* isolated system of one neutral lithium atom and one neutral manganese atom, lowest-energy spin-unrestricted solution found: scalar-relativistic MP2 (remark: less sure, as one determinant describes the pair poorly; unlike r2SCAN's) number of spin-up minus spin-down electrons with the atoms 1.3 Å apart 2
* isolated system of one neutral nickel atom and one neutral ruthenium atom, lowest electronic state identified: scalar-relativistic r2SCAN energy gap between the two lowest electronic configurations found at 1 Å 0.89 eV, energy gap between the two lowest electronic configurations found at 1.1 Å 0.87 eV, energy gap between the two lowest electronic configurations found at 1.2 Å 0.92 eV, energy gap between the two lowest electronic configurations found at 1.3 Å 0.89 eV, energy gap between the two lowest electronic configurations found at 1.4 Å 0.76 eV, energy gap between the two lowest electronic configurations found at 1.5 Å 0.18 eV
* normal As–As bond in the vicinity of the In0.5Ga0.5As(001)/Al2O3 interface (In0.5Ga0.5As with As termination), 1.2 Å into the In0.5Ga0.5As from interface 1, the upper As-terminated (001) face of In0.5Ga0.5As against Al2O3, total charge +1, reaction: among the atoms of As-H-As, a step that breaks As-As and As-H and forms As-As, O-H and Al-O: DFT-r2SCAN (remark: one path at one site in one model; a more direct path may be much lower; more than one step, with one saddle converged; not checked against measurements) barrier for the forward reaction 2.33 eV
* bcc Mo bicrystal with B at its Σ3 (110) twist boundary, area per solute atom of 0.84 nm²: DFT-r2SCAN (remark: this method missed its lab check) minimum segregation energy over all sites, relative to an interstitial site in bulk Mo (negative if bound) -1.27 eV
* an adlayer of atomic Cl on Si-terminated MnP-type RhSi(011) (axes b < a < c), 1.58 nm² cell: rev-vdW-DF2 WF at 8.8 per nm² 6.07 eV, average Bader charge per adsorbate at a coverage of 8.8 nm⁻² -0.55 e, WF at 10.1 per nm² 6.07 eV, average Bader charge per adsorbate at a coverage of 10.1 nm⁻² -0.53 e
* the reaction SiCl* → Cl* + Si* on W(110): optB88-vdW//rev-vdW-DF2 (remark: not checked against measurements) reaction energy for separately adsorbed reactants and products -0.65 eV
* non-crystalline In–Ga–Zn oxide with [In]:[Ga]:[Zn] = 10:1:1, In atom (neighbours O at 2.11, 2.12, 2.13 and 2.15 Å; nearest metal In at 3.32 Å; 2.16 Å from the defect) with the most spin in its sphere at an O vacancy (charge +1; the missing O was bonded to 4 In; nearest metals In at 2.2 Å, In at 2.3 Å, In at 2.4 Å and In at 2.7 Å): DFT-r2SCAN (remark: not checked against measurements; a learned potential made the glass; it may ionize in a larger cell; this method's Ga and In couplings were 30 to 70% too small in two measured radicals; the isotropic part lacks core polarization; this form is never the stable one in HSE06) A_iso(¹¹⁵In) 1933 MHz, principal ¹¹⁵In hyperfine coupling constant of least magnitude 1887 MHz, middle eigenvalue of the In-115 hyperfine matrix (ordered by magnitude) 1889 MHz, principal hyperfine parameter Aii of ¹¹⁵In (largest in magnitude) 2024 MHz
* dissociative electron capture by gaseous SnH2I to give SnHI⁻ and atomic hydrogen: B2GP-PLYP-D3(BJ)//ωB97X-D3(BJ) (remark: not checked against measurements) thermochemical onset at 0 K -0.04 eV
* gaseous Mo(CO)5(CNMe), CNMe: methyl isocyanide: PBE0-D3(BJ) molecular dipole 6.18 D, highest occupied molecular orbital (HOMO) energy -6.44 eV, theoretical HOMO/LUMO gap, ΔEH-L 5.15 eV, zero-point vibrational energy (ZPVE) 233.9 kJ mol⁻¹, S°(298 K) 532 J/(mol K), ω of the strongest IR band (harmonic) 2072 cm^-1
* self-supporting (100)-cut sheet of orthorhombic HfO2 (polar space group Pmn2_1, No. 31) made up of 12 layers of cations, hkl relative to a 3.4 Å × 5.1 Å × 3.8 Å cell, unpassivated: r2SCAN+rVV10 (remark: not checked against measurements) mean d(M–O_2c) at the surface 2.01 Å, mean QTAIM charge of surface O with 2 nearest-neighbour cations -1.29 e, mean d(M–O_3c) at the surface 2.14 Å, mean QTAIM charge of surface O with 3 nearest-neighbour cations -1.33 e
* dissociation of adsorbed CH3NC(CH3)(O)NCH3 into adsorbed N,N'-dimethylacetamidinate and O on Ru(0001), Me-amd: N,N'-dimethylacetamidinate: rev-vdW-DF2 (remark: not checked against measurements) reaction energy for separately adsorbed reactants and products -1.24 eV
* antipolar orthorhombic (Pbca) ZrO2 with Ca on 3.12% of the cation sites and compensating vacancies on 1.56% of the O sites, clamped to the polar phase's (001) plane at 0% biaxial strain, in its own lowest orientation, one quasi-random Zr31CaO63 cell: DFT-r2SCAN (remark: not checked against measurements) pseudocubic short-axis length 5.076 Å, length of the middle pseudocubic axis 5.106 Å, longest pseudocubic axis 5.288 Å
* C (Fd-3m), Cd on C's site: DD-RSH-CAM (+/0) donor level above the valence band 1.85 eV, (+/0) donor level below the conduction band 3.71 eV, (0/-) acceptor level above the valence band 2.71 eV, (0/-) acceptor level below the conduction band 2.84 eV
* TiSi2 (Fddd), interstitial O, most stable site, O next to 2 Si and 1 Ti: DFT-r2SCAN energy quantum of the softest of the three localised oxygen vibrations with the host held fixed 30 meV, intermediate ħω of the three localized O modes in a rigid host lattice 65 meV, highest vibrational mode energy ħω of O (host atoms fixed) 75 meV
* the gas-phase insertion SiH2(CH3)2 + SiH2 → CH3SiH(CH3)SiH3: r2SCAN-D4//ωB97X-D3(BJ) (remark: the same calculation in ωB97M-V missed its lab check on activation energies; a lower saddle may exist) enthalpy of the singlet transition state for step 2 of 2 relative to the separated reactants at 298 K -92.1 kJ mol⁻¹
* adlayer of MoCp on Mo/Si-terminated tetragonal MoSi2(110), periodic surface cell of 1.25 square nanometres: rev-vdW-DF2 (remark: lies above a mixture of thinner and denser layers in rev-vdW-DF2) WF at 1.6 per nm² 3.78 eV, average Bader charge per adsorbate at a coverage of 1.6 nm⁻² -0.06 e
* isolated system of one neutral vanadium atom and one neutral platinum atom, lowest state found, head-on (180° c.m. scattering), c.m. energies: scalar-relativistic CCSD(T) (remark: not checked against measurements; lacks spin-orbit coupling, which matters here; less sure, as one determinant describes the pair poorly) distance of closest approach at 1 eV 1.650 Å
* the gas-phase reaction YCp3(NH2Me) → YCp3 + MeNH2: a collision-limit estimate on CCSD(T)//PBE0-D3(BJ) (remark: not checked against measurements) log₁₀ of the upper-bound high-pressure-limit rate coefficient in s⁻¹ at 200 °C 8.4, log₁₀ of the upper-bound high-pressure-limit rate coefficient in s⁻¹ at 300 °C 10.0, log₁₀ of the upper-bound high-pressure-limit rate coefficient in s⁻¹ at 400 °C 11.1
* clean Si(100)-p(2×2) with buckled dimers, S atom (bonded to 2 O) of intact adsorbed SO2, at a coverage of 0.85/nm²: r2SCAN+rVV10 length of the shortest sulfur–oxygen bond 1.65 Å, maximum bond distance r_max(S–O) 1.66 Å, vertical position with respect to the top non-H surface atom prior to adsorption 1.9 Å
* non-crystalline In–Ga–Zn oxide with [In]:[Ga]:[Zn] = 4:1:1, In atom (bonded to 5 O; to 6 O without the defect; 3.97 Å from the defect) (the lower in coupling of 2 such) at an O vacancy (charge +2; the missing O was bonded to 2 In and 2 Ga; nearest metals Ga at 2.2 Å, In at 2.3 Å, In at 2.5 Å, Ga at 2.8 Å and Zn at 3.3 Å): LAK on r2SCAN geometries (remark: such values missed their lab check, which had only other elements; a learned potential made the glass; includes a lasting rearrangement of the glass) ¹¹⁵In nuclear quadrupole coupling constant (C_Q) -238 MHz
* beta-Si3N4, Zr atom occupying a Si lattice site, charge -1, spin 1/2, about Cs symmetry, nucleus: Si with 4 N at 1.66 to 1.77 Å, 2.94 Å from the atom with the most spin: DD-PBE0 on HSE06 geometries Voronoi atomic spin population ρ 0.012 electrons
* bare α-Al2O3 (0001) substrate, reacted AlMe3 (split into CH3Al (on O) and 2 × CH3 (on Al)), at a coverage of 0.73/nm²: r2SCAN on r2SCAN+rVV10 geometries (remark: other products may be lower) adsorbate-induced VL shift vs. the surface before adsorption 0.75 eV
* methylated a-SiO2 representing SiOCH, with surface densities of 2.8 nm⁻² for Si-CH3 and 1.4 nm⁻² for OH, reaction O-H* + Ru(PhEt)(Et-chd) → O-Ru(PhEt)(Et-chd·H)* (Ru(PhEt)(Et-chd) = (1-ethyl-1,4-cyclohexadiene)(ethylbenzene)ruthenium), at a gas pressure of 10 Pa, in a 1.45 nm² simulation cell: transition-state theory on rev-vdW-DF2//r2SCAN+rVV10 (remark: this method missed its lab check on sticking probabilities; a lower path may exist; one patch of a glass that a learned potential made; the slab may have a lower form; with estimated vibrations) log10 of the first-order rate constant for reaction of the adsorbed species, in s⁻¹, at 250 °C -0.4
* gas-phase DEA channel SnF(NH2)3 + e⁻ → SnF(NH2)2⁻ + NH2: B2GP-PLYP-D3(BJ)//ωB97X-D3(BJ) (remark: not checked against measurements) thermochemical onset at 0 K 0.48 eV
* polar orthorhombic Hf0.5Zr0.5O2 (space group 29) with a cation-site Ce fraction of 6.25%, zero stress, one Hf15Zr15Ce2O64 SQS supercell, best unconstrained minimum-energy path found for switching 32 f.u.: HSE06 on r2SCAN+rVV10 geometries theoretical band gap (at the transition state) 4.11 eV
* gas-phase DI process SnH2(PH3) + e⁻ → PH3 + [SnH2]⁺ (loosely bound adduct of its fragments) + 2 e⁻: ωB97M-V//ωB97X-D3(BJ) (remark: not checked against measurements) thermochemical onset at 0 K 8.28 eV
* F-doped silicon oxide (SiOF) with 7 at.% F (amorphous Si36F8O68 model), one Xe atom, min.-energy site, 1 cell, d(center–nearest atom) = 2.98 Å in pristine glass, min. contact d(Xe···F) = 3.19 Å: rev-vdW-DF2 on r2SCAN+rVV10 geometries (remark: not checked against measurements; the glass is a bond-switching model) dissolution energy (referenced to the free gas, negative if favorable) -0.18 eV
* one F atom replacing one O atom in a-Ga2O3, O site originally coordinated by three Ga atoms at 1.82, 1.87 and 2.16 Å: DFT-r2SCAN (remark: a learned potential made the glass; not checked against measurements; one site in one model) energy of the oxygen vacancy filling reaction with half a molecule of F2 (defect charge 0 unfilled and +1 filled, Fermi level at the conduction band minimum, negative if favoured) -4.10 eV, energy of the oxygen vacancy filling reaction with half a molecule of F2 (defect charge +2 unfilled and +1 filled, Fermi level at the conduction band minimum, negative if favoured) -4.97 eV
* short-circuited TiN(111)/HfO2(001)/TiN(111) capacitor with a polar Pca2_1 film and Ti-terminated electrodes, film thickness 6 cation planes, misfit strain taken up by rock-salt TiN, sharp interfaces, no domain walls, P measured from cubic fluorite: r2SCAN+rVV10 (remark: not checked against measurements; the film is so thin that its interfaces distort its middle) zero-field OOP polarization of the mid-film geometry (ref. cubic fluorite) 55.6 μC/cm2, electric flux density at the center of the film 55.9 μC/cm2, out-of-plane lattice strain in the center of the film relative to bulk under the same in-plane strain -0.2 %
* gas-phase reaction Al(CH3CH(CH2)CH3)2(CH3O) → Al(CH3CH(CH2)CH3)(CH3O)(CH3) + CH3CHCH2: ωB97M(2)//PBE0-D3(BJ) (remark: the same calculation in ωB97M-V missed its lab check) 298 K enthalpy of reaction 78.2 kJ mol⁻¹
* InF3(01-12), reaction In* + 3 F* + 2 CH3OH(g) → In vacancy + InF(OCH3)2(g) + 2 HF(g) at a top In atom (originally bonded to 6 F), in-plane supercell area: 1.17 nm2: RPBE//r2SCAN+rVV10 (remark: r2SCAN+rVV10 missed its lab check on which materials etch) ΔE_overall per atom removed 4.03 eV
* α-GeTe (R3m), Cr atom occupying a Ge lattice site: r2SCAN+rVV10 with HSE06 band edges (remark: this method missed its lab check on levels) ZPL for capture of a valence-band hole (initial charge state -1) 0.47 eV, reorganization energy for hole capture by the q = -1 defect 0.06 eV, emission FWHM at 300 K for hole capture in charge state -1 0.14 eV